DFT results

monoclinic TaLaO4 [P2_1/c]
functional: B1WC
computed largest gap near E_F: 4.843 eV
computed occupied-unoccupied gap: 4.843 eV

In2TeS4 [I4/m], (100)-oriented surface, slab thickness = 10.9 Å
functional: DFT-HSE06
electron affinity (EA): 4.36 eV

Ni5Fe2 [C2/c], (001)-oriented surface, slab thickness = 12.7 Å
functional: DFT-HSE06
magnetic moment: 1.51 μB per atom

γ-Nb4N3 [I4/mmm]
functional: optB88-vdW
N(E) within ~0.4 eV of E_F: 0.409 states/eV per atom

VMo2CrN4 [P3m1], Ti substituting for V, 1 in 4
functional: PET-OMat-S (machine-learned potential)
substitution energy E_sub: -0.71 eV

AlAu [Pnma], (010)-oriented surface, slab thickness = 8.8 Å
functional: PET-OMAD-S (machine-learned potential)
surface energy γ: 1.24 J m⁻²

MgSc2Pd4Sn [R-3m], (11-20) surface, 11.4 Å film
functional: vdW-DF2
remark: doubtful: it includes the strain energy of another functional's geometry
surface energy γ: 0.87 J m⁻²

Cu3AgRu2 [Amm2], (110)-oriented surface, slab thickness = 4.4 Å
functional: PET-OMat-S (machine-learned potential)
surface energy γ: 1.18 J m⁻²

Ga-III, (101)-oriented surface, slab thickness = 9.5 Å
functional: HSE12s
remark: doubtful: it includes the strain energy of another functional's geometry
surface energy γ: 0.48 J m⁻²
measured: Ga (Cmce): mean surface energy 0.767 J/m² (283 to 293 K)

Sn3La6N2 [I4/mmm]
functional: DFT-PBEsol
ΔE_f: -1.03 eV atom⁻¹

Cu2Ag5 [C2/m], (100)-oriented surface, slab thickness = 4.7 Å
functional: DFT-HSE06
N(E) within ~0.2 eV of E_F: 0.270 states/eV per atom

tavorite FeLiSO4F [P-1], neutral V(S), periodic cell with 32 atoms
functional: DFT-r2SCAN
remark: doubtful: a reported test of magnetic order or of stability may not show what is said of it
total spin moment m_s of the cell: 0.000 μB
maximum local spin moment: 3.946 μB

La3NOS2 [C2/m], (110)-oriented surface, slab thickness = 7.8 Å
functional: DFT-HSE06
electron affinity (EA): 1.57 eV

Ag2TcBr6 [R-3], sheet, 1 layer
functional: optB88-vdW
N(E) within ~0.2 eV of E_F: 1.299 states/eV per atom

ordered Mg0.25Zn0.75Te [P3m1], (11-20)-oriented surface, slab thickness = 4.3 Å
functional: GAM
valence band maximum below the vacuum level: 5.61 eV

Y2IrNi [Fm-3m], Hf substituting for Y, 1 in 16
functional: DFT-r2SCAN
a: 6.772 Å
mean dopant-site bond length (CN = 8): 2.761 Å
relative variation of the volume per atom: -0.870 %